According to optB88-vdW//rev-vdW-DF2, Al(CH2CHCH2)(N(CH3)2) adsorbed at the Al-terminated (100) face of NiAl (remark: the same calculation in rev-vdW-DF2 missed its lab check) has an E_f (vs. Al(s), CH4(g), NH3(g), H2(g)) of 1.80 eV.